Calculated properties

Compound & Case & Method & Remark & Result \\
\hline
the gas-phase protolysis ScCl3 + CH3OH → Sc(CH3O)Cl2 + HCl & - & collision-limit rate theory on ωB97M-V//ωB97X-D3(BJ) & this method missed its lab check on rates; no saddle was found, and the real rate may be far lower; the pair may be trapped as a complex & log10 of an upper bound on the rate constant in cm³ molecule⁻¹ s⁻¹ (100 °C, high-pressure limit) -10.3; log10 of an upper bound on the rate constant in cm³ molecule⁻¹ s⁻¹ (200 °C, high-pressure limit) -10.0; log10 of an upper bound on the rate constant in cm³ molecule⁻¹ s⁻¹ (300 °C, high-pressure limit) -9.9; log10 of an upper bound on the rate constant in cm³ molecule⁻¹ s⁻¹ (400 °C, high-pressure limit) -9.8 \\
bare Cu(111) & reaction SiH3(nBu) → C4H11Si* + H* (by C-H scission; SiH3(nBu) = butylsilane), 0.88 nm² cell, gas at 10 Pa & transition-state theory on r2SCAN+rVV10 & this method missed its lab check on sticking probabilities; with estimated vibrations & log10 of the prefactor of the reaction from the adsorbed state in s⁻¹ (250 °C) 12.7; log10 of the rate constant of the reaction from the adsorbed state in s⁻¹ (250 °C) 2.0 \\
an isolated pair of neutral Ti and Ni atoms & lowest electronic state found, head-on collision, by centre-of-mass energy & scalar-relativistic PBE0 & not checked against measurements & distance of closest approach (at 1000 eV) 0.512 Å; distance of closest approach (at 3000 eV) 0.3491 Å \\
reaction AlF* → Al* + F* on the Al/Co-terminated CoAl(110) surface & - & optB88-vdW//rev-vdW-DF2 & the same calculation in rev-vdW-DF2 missed its lab check & activation barrier from the adsorbed reactant 1.42 eV; energy of the transition state relative to the gas-phase reactant -1.33 eV \\
H2O on unpassivated, bare W(110) & 0.88 intact molecules per nm² & RPA@PBEsol//r2SCAN+rVV10 & not checked against measurements & adsorption energy (negative if bound) -0.62 eV \\
product complex of the gas-phase reaction Si(CH3)3(NHSi(CH3)3) + Si(OH)(OSiH3)3 → Si(OH)(CH3)3 + Si(CH3)3(NHSi(OSiH3)3) & singlet; second reactant: a molecular model of a lone silanol; surface modeled: silica & ωB97X-D3(BJ) & - & Si-N distance (bond that the reaction forms) 1.72 Å; Si-N Mayer bond order (bond that the reaction forms) 1.12 \\
amorphous oxide with a metal composition of In:Ga:Zn = 1:3:2 & metal atom (of those within 4 Å) whose 1s level changes most at interstitial H (charge +1) & HSE06 on r2SCAN geometries & such values missed their lab check; a learned potential made the glass & size of the quadrupole coupling C_Q of ⁶⁷Zn (mean over 10 sites where that is Zn) 32.6 MHz; size of the quadrupole coupling C_Q of ⁶⁷Zn (lowest of 10 sites where that is Zn) 18.7 MHz; size of the quadrupole coupling C_Q of ⁶⁷Zn (highest of 10 sites where that is Zn) 52.5 MHz; scatter (1σ) of the size of the quadrupole coupling C_Q of ⁶⁷Zn (over 10 sites where that is Zn) 11.3 MHz; size of the quadrupole coupling C_Q of ⁷¹Ga (mean over 8 sites where that is Ga) 18.4 MHz; size of the quadrupole coupling C_Q of ⁷¹Ga (lowest of 8 sites where that is Ga) 5.9 MHz \\
cubic AlAs & As vacancy, defect charge +3, concentration 1e20 cm⁻³, carrier-phonon scattering not included & r2SCAN + T-matrix and Boltzmann transport & this method missed its lab check on dopants that give free carriers; the defect's scattering is probably a little low; a lower structure may have been missed; this charge state may not be the stable one & lattice thermal conductivity at 300 K (free paths limited by boundaries to 20 nm) 5.20 W/(m K); lattice thermal conductivity at 300 K (free paths limited by boundaries to 100 nm) 8.85 W/(m K); lattice thermal conductivity at 300 K (free paths limited by boundaries to 1000 nm) 13.8 W/(m K) \\
HF-covered GaAs(110) (6.7 HF/nm², initially bare) & removal of one surface atom as GaF3(g), cell area 1.35 nm² & rev-vdW-DF2//r2SCAN+rVV10 & not checked against measurements; an upper bound & removal energy (at the easiest site found, with any ligands taken from the surface) 2.42 eV \\
the aqueous equilibrium [In(H2O)6]³⁺ + C2H3N4⁻ ⇌ [In(C2H4N4)(OH)(H2O)4]²⁺ + H2O & ligand, in any protonation state: 3-amino-1,2,4-triazole & PBE0-D3(BJ)/SMD//B3LYP-D4 with no outer waters & the same calculation in ωB97M-V/SMD missed its lab check; the method's mean absolute error on like measurements is 8.8 log units & log10 of the binding constant at 25 °C 23.5 \\
amorphous InGaZnO4 & O atom (bonded to 1 In and 3 Zn; 3.89 Å from the defect) at interstitial H (charge -1; as a hydroxyl; nearest metals Zn at 2.5 Å, Zn at 2.5 Å, Ga at 2.7 Å, In at 2.9 Å and Ga at 3.0 Å) & HSE06 on r2SCAN geometries & such values missed their lab check; a learned potential made the glass; it may ionize in a larger cell; metals trap two of the electrons, and in HSE06 such forms are almost never as stable as charge +1 & quadrupole coupling C_Q of ¹⁷O -2.43 MHz \\
(3NH2 + NH3)/AlN(0001) with one adsorbate on each top-layer Al & Hf atom (bonded to 4 Cl, and to 3 N of the surface) of intact adsorbed HfCl4, coverage = 1.00/nm2 & PBEsol ΔSCF on r2SCAN+rVV10 geometries & its lab check passed, but had no case like this; the slab has an unscreened polarization field; the slab's own field lowers the top's lines by roughly 0.55 eV against the substrate's; its calibration, in a metal, may not carry over; less sure for a transition metal in a compound & core-level Hf 4f7/2 binding energy (from the vacuum level of the adsorbate-free surface, calibrated to one measured line) 20.05 eV \\
bond-scission step SiHN(C(CH3)(NCH(CH3)2))(CH(CH3)2)(ad) → H(ad) + SiN(C(CH3)(NCH(CH3)2))(CH(CH3)2)(ad) on the Si-terminated (111) facet of CoSi2 & - & harmonic transition-state theory on RPBE//rev-vdW-DF2 & - & log10 of the forward rate constant in s⁻¹ (200 °C) 7.7; log10 of the forward rate constant in s⁻¹ (300 °C) 8.6; log10 of the forward rate constant in s⁻¹ (400 °C) 9.2; log10 of the backward rate constant in s⁻¹ (300 °C, per site at unit coverages) 0.9 \\
bond-breaking step that turns adsorbed CHNH into adsorbed HCN plus hydrogen adatom on Ni/Si-terminated NiSi(111) & - & harmonic transition-state theory on RPBE//rev-vdW-DF2 & - & log10 of the forward rate constant in s⁻¹ (200 °C) 2.1; log10 of the forward rate constant in s⁻¹ (300 °C) 4.2; log10 of the forward rate constant in s⁻¹ (400 °C) 5.6; log10 of the backward rate constant in s⁻¹ (300 °C, per site at unit coverages) 1.1 \\
wurtzite AlN with In on 25% of the cation sites & stress-free, one quasi-random Al36In12N48 cell, single domain & DFT-HSE06 & not checked against measurements & elastic constant C11 348 GPa; elastic constant C12 132 GPa; elastic constant C13 106 GPa; elastic constant C33 347 GPa; elastic constant C44 98 GPa \\
two-atom system of uncharged Tc and Au in free space & lowest-lying state found, measured from the free-atom dissociation limit & scalar-relativistic PBE0 & not checked against measurements & interaction energy (0.4 Å apart) 7722.8 eV; interaction energy (0.45 Å apart) 5372.2 eV; interaction energy (0.5 Å apart) 3822.4 eV; interaction energy (0.6 Å apart) 2088.2 eV; interaction energy (0.7 Å apart) 1209.2 eV; interaction energy (0.8 Å apart) 710.8 eV \\